Computed values

According to PBEsol, a H_i^{×} center in Au2CuSnTe4 (space group I-42m, No. 121) (32-atom simulation cell) has a largest atomic shift in the host crystal of 0.212 Å.
At the PBEsol level, a K_i^{×} center in KICl2 (space group C2/c, No. 15) (32-atom simulation cell) shows a largest atomic shift in the host crystal of 0.317 Å.
According to r2SCAN, a Cd_i^{×} center in ordered CdS0.4Se0.6 (space group I-4m2, No. 119) (30-atom simulation cell) has a largest atomic shift in the host crystal of 0.202 Å.
According to rVV10, a V_Ge^{×} center (site 3 of 7) in SnGe7Se7Te (space group Pm, No. 6) (32-atom simulation cell) (remark: doubtful: the cells may differ in a second way, such as a distortion that only some of them made, so their differences needn't come from the stated change) has a largest atomic shift in the host crystal of 1.142 Å.
At the r2SCAN level, a N_C^{×} center in VW4CN4 (space group P3m1, No. 156) (40-atom simulation cell) (remark: doubtful: the cells may differ in a second way, such as a distortion that only some of them made, so their differences needn't come from the stated change) shows a largest atomic shift in the host crystal of 0.102 Å.
According to r2SCAN, a Sc_i^{×} center in ordered Sc0.5In0.5N (space group P1, No. 1) (24-atom simulation cell) has a largest atomic shift in the host crystal of 1.826 Å.
According to r2SCAN, a H_i^{×} center in Mg2Ag3In (space group Cmmm, No. 65) (36-atom simulation cell) has a largest atomic shift in the host crystal of 0.277 Å.
At the r2SCAN level, a B_i^{×} center in Ga2Al2BAs5 (space group Cm, No. 8) (30-atom simulation cell) shows a largest atomic shift in the host crystal of 0.755 Å.
According to r2SCAN, an O_i^{×} center in Hf2GaBi3 (space group P-4m2, No. 115) (24-atom simulation cell) has a largest atomic shift in the host crystal of 0.513 Å.
At the r2SCAN level, an O_i^{×} center in Sc5As4Se (space group Immm, No. 71) (30-atom simulation cell) shows a largest atomic shift in the host crystal of 0.399 Å.
According to r2SCAN, an O_i^{×} center in ZrPd9Sb2 (space group P4/mmm, No. 123) (24-atom simulation cell) has a largest atomic shift in the host crystal of 0.357 Å.
According to r2SCAN, a Pb_i^{×} center in ordered PbSe0.75Te0.25 (space group Cmmm, No. 65) (32-atom simulation cell) has a largest atomic shift in the host crystal of 1.393 Å.
At the r2SCAN level, a N_i^{×} center in MgZrGa2 (space group P4/mmm, No. 123) (32-atom simulation cell) shows a largest atomic shift in the host crystal of 0.103 Å.
According to r2SCAN, a neutral H interstitial in SnSi2 (space group P2/m) (24-atom cell) has a largest atomic shift in the host crystal of 0.634 Å.
At the PBEsol level, a neutral Cl interstitial in EuCl2 (space group Pnma) (24-atom cell) shows a largest atomic shift in the host crystal of 2.088 Å.
According to HSE06, an O_i^{×} center in Sr3GeSe4 (space group Pmn21, No. 31) (32-atom simulation cell) has a largest atomic shift in the host crystal of 0.844 Å.
At the HSE06 level, a neutral O interstitial in LiBaInCl6 (space group P312) (27-atom cell) shows a largest atomic shift in the host crystal of 0.839 Å.
At the r2SCAN level, a Si_i^{×} center in KAlSiO4 (space group I-4, No. 82) (28-atom simulation cell) shows a largest atomic shift in the host crystal of 0.449 Å.
According to r2SCAN, an O_i^{×} center in MgCdIn4O8 (space group C2/m, No. 12) (28-atom simulation cell) has a largest atomic shift in the host crystal of 0.748 Å.
At the r2SCAN level, a neutral O interstitial in Ta8Nb (space group I4/mmm) (27-atom cell) shows a largest atomic shift in the host crystal of 0.371 Å.
According to r2SCAN, a Cu_i^{×} center in MgCdZn5O7 (space group R3m, No. 160) (42-atom simulation cell) has a largest atomic shift in the host crystal of 0.467 Å.
At the r2SCAN level, a H_i^{×} center in CaAu2Ge2 (space group I4/mmm, No. 139) (25-atom simulation cell) shows a largest atomic shift in the host crystal of 0.599 Å.
According to r2SCAN, a Sn_i^{×} center in Sn3GeSi2 (space group I-4m2, No. 119) (30-atom simulation cell) has a largest atomic shift in the host crystal of 2.547 Å.
According to r2SCAN, a Li_i^{×} center in Mg2Ga3AlO8 (space group C2/m, No. 12) (28-atom simulation cell) has a largest atomic shift in the host crystal of 0.237 Å.
At the r2SCAN level, a Vac_O^{×} center (4-fold site) in Li2BaMnV2O8 (space group P-3, No. 147) (42-atom simulation cell) shows a largest atomic shift in the host crystal of 0.172 Å.
At the r2SCAN level, a Mg_i^{×} center in ordered MgIn4.5Ga0.5 (space group P4/mmm, No. 123) (24-atom simulation cell) shows a largest atomic shift in the host crystal of 2.017 Å.
At the r2SCAN level, a H_i^{×} center in BaLa2Te4 (space group Cmcm, No. 63) (28-atom simulation cell) shows a largest atomic shift in the host crystal of 0.352 Å.
According to r2SCAN, a C_i^{×} center in ScMo2Al4 (space group I4/mmm, No. 139) (28-atom simulation cell) has a largest atomic shift in the host crystal of 0.510 Å.
According to r2SCAN, an O_i^{×} center in Mg6RhAg2 (space group P-3m1, No. 164) (36-atom simulation cell) has a largest atomic shift in the host crystal of 0.317 Å.
According to PBEsol, a Sb_Se^{×} center (site 1 of 4) in TlSbSe2 (space group P1, No. 1) (32-atom simulation cell) has a largest atomic shift in the host crystal of 0.170 Å.
At the PBEsol level, a H_i^{×} center in BaMn2As2O (space group P4/mmm, No. 123) (24-atom simulation cell) shows a largest atomic shift in the host crystal of 0.103 Å.
According to r2SCAN, a H_i^{×} center in Ba2Mn2As2O (space group C2/m, No. 12) (28-atom simulation cell) has a largest atomic shift in the host crystal of 0.214 Å.